{"formula": "rhombohedral Lu4Mg3O9", "sg": "R32", "case": "(01-12) face", "xc": "DFT (r2SCAN)", "surface energy [J/m2]": 1.2}
{"formula": "Ni(110) (Fm-3m) grown on HfO2(001) (P42/nmc), lattice match 2", "xc": "r2SCAN+rVV10", "remark": "this method failed a lab check: work of separation", "work of separation [J/m²]": 1.68}
{"formula": "P-3m1 AgScSe2(0001) on P-3m1 SrMg2As2(0001), fit 2", "xc": "r2SCAN+rVV10", "work of separation [J/m²]": 1.42, "shortest distance across [Å]": 2.61, "interface dipole [eV]": -0.129}
{"formula": "La2Hf2O7(110) (Fd-3m)/Si3N4(10-10) (P31c) interface", "xc": "r2SCAN+rVV10 with HSE06 band edges", "valence offset (film less substrate) [eV]": -1.49, "conduction offset (film less substrate) [eV]": -1.73}
{"formula": "Zr(10-10) (P63/mmc) grown on GaN(10-10) (P63mc)", "xc": "r2SCAN+rVV10", "shortest distance across [Å]": 2.03, "interface dipole [eV]": -0.711}
{"formula": "ScGe(001) (Cmcm) grown on AlSb(110) (F-43m), lattice match 2", "xc": "r2SCAN+rVV10", "remark": "this method failed a lab check: work of separation", "work of separation [J/m²]": 1.13}
{"formula": "rhombohedral ordered ScTe0.5S0.5", "sg": "R3m", "xc": "DFT (r2SCAN)", "shear modulus [GPa]": 55, "Young's modulus [GPa]": 137}
{"formula": "I4/mmm Ba2ZrO4(001) on F-43m InSb(100)", "xc": "r2SCAN+rVV10 with HSE06 band edges", "valence offset (film less substrate) [eV]": -2.79, "conduction offset (film less substrate) [eV]": 1.73}